| Crystal | System | Functional | Remark | Result |
|---|---|---|---|---|
| a-InGaZnO4 | Zn atom (bonded to 4 O; 3.78 Å from the defect) at interstitial H (charge -1; as a hydroxyl; nearest metals Ga at 2.4 Å, In at 2.6 Å, Ga at 2.7 Å, Zn at 2.8 Å and In at 3.3 Å) | r²SCAN | not checked against measurements; a learned potential made the glass; it may ionize in a larger cell; metals trap two of the electrons, and in HSE06 such forms are almost never as stable as charge +1; without the cell's charged background, about 0.2 eV higher per unit of positive charge; with the core hole its sign may differ | initial-state contribution to the Zn 1s binding energy shift from the average over Zn atoms in the defect-free film 0.12 eV; initial-state zinc 1s core-electron binding energy minus that of the same atom without the defect -0.15 eV |
| amorphous phase of In-Ga-Zn-O with 1:3:6 cation stoichiometry | Zn atom (bonded to 4 O; 3.47 Å from the defect) at an O vacancy holding one H (charge +1; as H on metal; the missing O was bonded to 1 Ga and 3 Zn; nearest metals Zn at 1.8 Å, Zn at 1.9 Å, Zn at 2.3 Å, Ga at 2.8 Å and Zn at 3.3 Å) | r²SCAN | not checked against measurements; a learned potential made the glass; without the cell's charged background, about 0.2 eV higher per unit of positive charge; with the core hole its sign may differ | initial-state contribution to the Zn 1s binding energy shift from the average over Zn atoms in the defect-free film -0.15 eV; initial-state zinc 1s core-electron binding energy minus that of the same atom without the defect 0.10 eV |
| amorphous phase of In-Ga-Zn-O with 2:1:1 cation stoichiometry | Zn atom (bonded to 5 O; 3.55 Å from the defect) at interstitial H (charge -1; as H on metal; nearest metals In at 1.8 Å, Zn at 1.9 Å, Zn at 1.9 Å, Zn at 2.3 Å and Ga at 3.2 Å) | r²SCAN | not checked against measurements; a learned potential made the glass; usually not the lowest form at this charge; without the cell's charged background, about 0.2 eV higher per unit of positive charge; with the core hole its sign may differ | initial-state contribution to the Zn 1s binding energy shift from the average over Zn atoms in the defect-free film 0.00 eV; initial-state zinc 1s core-electron binding energy minus that of the same atom without the defect -0.02 eV |
| amorphous phase of In-Ga-Zn-O with 1:1:4 cation stoichiometry | Zn atom (bonded to 4 O; 3.86 Å from the defect) at an O vacancy holding one H (charge +1; as H on metal; the missing O was bonded to 4 Zn; nearest metals Zn at 2.0 Å, Zn at 2.0 Å, Zn at 2.0 Å, Zn at 3.0 Å and Zn at 3.4 Å) | r²SCAN | not checked against measurements; a learned potential made the glass; without the cell's charged background, about 0.2 eV higher per unit of positive charge; with the core hole its sign may differ | initial-state contribution to the Zn 1s binding energy shift from the average over Zn atoms in the defect-free film 0.03 eV; initial-state zinc 1s core-electron binding energy minus that of the same atom without the defect 0.01 eV |
| amorphous phase of In-Ga-Zn-O with 1:3:2 cation stoichiometry | Zn atom (bonded to 4 O; 3.96 Å from the defect) at an O vacancy (charge 0; the missing O was bonded to 3 Ga; nearest metals Ga at 1.4 Å, Ga at 1.7 Å, Ga at 1.9 Å, Zn at 3.5 Å and Zn at 3.5 Å) | r²SCAN | not checked against measurements; a learned potential made the glass; with the core hole its sign may differ | initial-state contribution to the Zn 1s binding energy shift from the average over Zn atoms in the defect-free film -0.33 eV; initial-state zinc 1s core-electron binding energy minus that of the same atom without the defect -0.21 eV |
| amorphous phase of In-Ga-Zn-O with 4:2:3 cation stoichiometry | Zn atom (bonded to 4 O; 3.23 Å from the defect) at an O vacancy holding one H (charge +1; as H on metal; the missing O was bonded to 2 In and 2 Ga; nearest metals Ga at 1.8 Å, Ga at 2.1 Å, In at 2.5 Å, In at 2.5 Å and Zn at 3.2 Å) | r²SCAN | not checked against measurements; a learned potential made the glass; without the cell's charged background, about 0.2 eV higher per unit of positive charge; with the core hole its sign may differ | initial-state contribution to the Zn 1s binding energy shift from the average over Zn atoms in the defect-free film 0.31 eV; initial-state zinc 1s core-electron binding energy minus that of the same atom without the defect 0.36 eV |
| amorphous In-Zn oxide (In:Zn = 1:3) | Zn atom (bonded to 4 O; 3.85 Å from the defect) at interstitial H (charge -1; as a hydroxyl; nearest metals Zn at 2.3 Å, Zn at 2.3 Å, Zn at 2.4 Å, Zn at 2.5 Å and Zn at 2.7 Å) | r²SCAN | not checked against measurements; a learned potential made the glass; it may ionize in a larger cell; metals trap two of the electrons, and in HSE06 such forms are almost never as stable as charge +1; includes a lasting rearrangement of the glass; without the cell's charged background, about 0.2 eV higher per unit of positive charge; with the core hole its sign may differ | initial-state contribution to the Zn 1s binding energy shift from the average over Zn atoms in the defect-free film -0.33 eV; initial-state zinc 1s core-electron binding energy minus that of the same atom without the defect 0.16 eV |
| amorphous phase of In-Ga-Zn-O with 1:1:2 cation stoichiometry | Zn atom (bonded to 4 O; 3.66 Å from the defect) at interstitial H (charge +1; as a hydroxyl; nearest metals Zn at 2.3 Å, In at 2.5 Å, Zn at 2.6 Å, In at 2.7 Å and Zn at 3.2 Å) | r²SCAN | not checked against measurements; a learned potential made the glass; without the cell's charged background, about 0.2 eV higher per unit of positive charge; with the core hole its sign may differ | initial-state contribution to the Zn 1s binding energy shift from the average over Zn atoms in the defect-free film 0.13 eV; initial-state zinc 1s core-electron binding energy minus that of the same atom without the defect 0.04 eV |
| amorphous In-Ga-Zn oxide (In:Ga:Zn = 2:1:2) | Zn atom (bonded to 4 O; 3.96 Å from the defect) at an O vacancy (charge +2; the missing O was bonded to 2 In and 1 Zn; nearest metals In at 2.1 Å, In at 2.4 Å, Zn at 2.7 Å, Ga at 3.1 Å and Zn at 3.4 Å) | r²SCAN | not checked against measurements; a learned potential made the glass; without the cell's charged background, about 0.2 eV higher per unit of positive charge; with the core hole its sign may differ | initial-state contribution to the Zn 1s binding energy shift from the average over Zn atoms in the defect-free film 0.11 eV; initial-state zinc 1s core-electron binding energy minus that of the same atom without the defect 0.01 eV |
| amorphous GaZnO_x (Ga/Zn = 2/1) | Zn atom (neighbours O at 1.99, 2.02, 2.03, 2.16 and 2.16 Å; nearest metal Ga at 3.02 Å), undefected host, quenched structure no. 1 | r²SCAN | not checked against measurements; a learned potential made the glass | initial-state contribution to the Zn 1s binding energy shift from the average over Zn atoms in the defect-free film -0.08 eV |
| amorphous InZnO_x (In/Zn = 1/1) | Zn atom (bonded to 4 O; 2.74 Å from the defect) at interstitial H (charge -1; as a hydroxyl; nearest metals In at 2.6 Å, In at 2.6 Å, Zn at 2.7 Å, In at 2.7 Å and Zn at 2.7 Å) | r²SCAN | not checked against measurements; a learned potential made the glass; the structure isn't a minimum in HSE06; it may ionize in a larger cell; metals trap two of the electrons, and in HSE06 such forms are almost never as stable as charge +1; includes a lasting rearrangement of the glass; without the cell's charged background, about 0.2 eV higher per unit of positive charge; with the core hole its sign may differ | initial-state contribution to the Zn 1s binding energy shift from the average over Zn atoms in the defect-free film 0.33 eV; initial-state zinc 1s core-electron binding energy minus that of the same atom without the defect 0.10 eV |
| amorphous GaZnO_x (Ga/Zn = 1/1) | Zn atom (bonded to 4 O; 3.27 Å from the defect) at interstitial H (charge -1; as H on metal; nearest metals Zn at 1.6 Å, Zn at 1.9 Å, Ga at 2.2 Å, Ga at 3.0 Å and Ga at 3.1 Å) | r²SCAN | not checked against measurements; a learned potential made the glass; usually not the lowest form at this charge; without the cell's charged background, about 0.2 eV higher per unit of positive charge; with the core hole its sign may differ | initial-state contribution to the Zn 1s binding energy shift from the average over Zn atoms in the defect-free film -0.33 eV; initial-state zinc 1s core-electron binding energy minus that of the same atom without the defect -0.04 eV |
| amorphous phase of In-Ga-Zn-O with 2:1:3 cation stoichiometry | Zn atom (bonded to 4 O; 3.45 Å from the defect) at an O vacancy holding one H (charge -1; as H on metal; the missing O was bonded to 2 In and 1 Zn; nearest metals Zn at 1.8 Å, In at 2.1 Å, In at 2.3 Å, In at 3.3 Å and In at 3.4 Å) | r²SCAN | not checked against measurements; a learned potential made the glass; metals trap two of the electrons, and in HSE06 such forms are almost never as stable as charge +1; includes a lasting rearrangement of the glass; without the cell's charged background, about 0.2 eV higher per unit of positive charge; with the core hole its sign may differ | initial-state contribution to the Zn 1s binding energy shift from the average over Zn atoms in the defect-free film 0.22 eV; initial-state zinc 1s core-electron binding energy minus that of the same atom without the defect 0.09 eV |
| amorphous phase of In-Ga-Zn-O with 2:2:1 cation stoichiometry | Zn atom (bonded to 3 O; 3.44 Å from the defect) at interstitial H (charge -1; as H on metal; nearest metals In at 1.8 Å, In at 2.1 Å, Ga at 3.3 Å, Zn at 3.4 Å and In at 3.6 Å) | r²SCAN | not checked against measurements; a learned potential made the glass; usually not the lowest form at this charge; without the cell's charged background, about 0.2 eV higher per unit of positive charge; with the core hole its sign may differ | initial-state contribution to the Zn 1s binding energy shift from the average over Zn atoms in the defect-free film -0.03 eV; initial-state zinc 1s core-electron binding energy minus that of the same atom without the defect -0.14 eV |
| amorphous In-Ga-Zn oxide (In:Ga:Zn = 10:1:1) | Zn atom (bonded to 5 O; 2.66 Å from the defect) at an O vacancy holding two H (charge +2; as one H on metal and a hydroxyl; the missing O was bonded to 3 In and 1 Zn; nearest metals In at 1.9 Å, In at 2.3 Å, Zn at 2.6 Å, In at 2.8 Å and In at 3.4 Å) | r²SCAN | not checked against measurements; a learned potential made the glass; without the cell's charged background, about 0.2 eV higher per unit of positive charge; with the core hole its sign may differ | initial-state contribution to the Zn 1s binding energy shift from the average over Zn atoms in the defect-free film -0.55 eV; initial-state zinc 1s core-electron binding energy minus that of the same atom without the defect -0.06 eV |
| amorphous GaZnO_x (Ga/Zn = 1/2) | Zn atom (bonded to 4 O; 3.68 Å from the defect) at an O vacancy holding two H (charge 0; as two H on metals; the missing O was bonded to 1 Ga and 3 Zn; nearest metals Zn at 1.6 Å, Ga at 1.9 Å, Zn at 1.9 Å, Zn at 3.0 Å and Zn at 3.2 Å) | r²SCAN | not checked against measurements; a learned potential made the glass; with the core hole its sign may differ | initial-state contribution to the Zn 1s binding energy shift from the average over Zn atoms in the defect-free film -0.01 eV; initial-state zinc 1s core-electron binding energy minus that of the same atom without the defect -0.13 eV |